1. cubic Mo4GeSn3 (P-43m): PET-OMat-S (machine-learned potential) wavenumber of the lowest-lying optical phonon at the Brillouin zone centre (negative if imaginary) -52.31 cm⁻¹
2. Ru4Al3In9 (P1), +2.4% biaxial strain in the (001) plane: DFT-PBEsol wavenumber of the lowest-lying optical phonon at the Brillouin zone centre (negative if imaginary) 46.61 cm⁻¹
3. orthorhombic VRh (Cmmm): DFT (r2SCAN) compression modulus 250 GPa
4. tetragonal V3Pd2 (I4/mmm): PET-OMat-S (machine-learned potential) (remark: without LO-TO splitting) highest Γ-point phonon frequency 319 cm⁻¹
5. rhombohedral In4AlN2As3 (R3m): PET-OMAD-S (machine-learned potential) (remark: without LO-TO splitting) highest Γ-point phonon frequency 521 cm⁻¹
6. Y3ScAg4 (Im-3m): DFT (LDA) (remark: doubtful: it includes the strain energy of another functional's geometry) E_f -0.33 eV/atom
7. monoclinic SrCaY2Au4Zn4 (C2/m), biaxial ε∥ = -1.2%, (001) plane: hybrid DFT (HSE06) (remark: doubtful: the average over energy may be far from the value at the Fermi level itself, and can even change the other way) D(E) averaged from about 0.4 eV below to about 0.4 eV above EF 0.518 states/eV per atom
8. tetragonal MgTaNi2 (P4/mmm), lattice parameters set to MgTaRh2 values: PBEsol+DMFT largest paramagnetic-state d-shell local moment at long times 0.065 μ_B, highest instantaneous on-site magnetic moment of the d electrons 1.019 μ_B, mass enhancement m*/m 1.180
9. tetragonal TaNi (P4/mmm), lattice parameters set to TaPt values: hybrid DFT (HSE06) wavenumber of the lowest-lying optical phonon at the Brillouin zone centre (negative if imaginary) 132.0 cm⁻¹
10. monoclinic SrO4 (C2/c): DFT (LDA) theoretical energy gap 0.00 eV
11. orthorhombic Ti4N (Cmmm): HISS theoretical energy gap 0.00 eV
12. Ag3BiSe4 (I-42m): DFT-PBEsol elastic tensor component C33 60.26 GPa, elastic tensor component C44 14.61 GPa, ν (Hill average) 0.417, polycrystalline longitudinal elastic wave velocity vl 3.235 km/s, transverse acoustic velocity vT in polycrystalline form 1.218 km/s, Debye temperature derived from elastic moduli 136.7 K
13. orthorhombic MgZnSe2 (Pmn21): DFT-PBEsol atomic volume 24.8 A^3/atom
14. tetragonal Sr2PtAgN (P4/mmm): DFT (r2SCAN) E_f -0.58 eV/atom
15. rhombohedral In4AlN2Sb3 (R3m): DFT (r2SCAN) (remark: without LO-TO splitting) highest Γ-point phonon frequency 684 cm⁻¹
16. orthorhombic ZnGa2SiAs2P2 (Fmm2): SCAN+rVV10 atomic volume 20.6 A^3/atom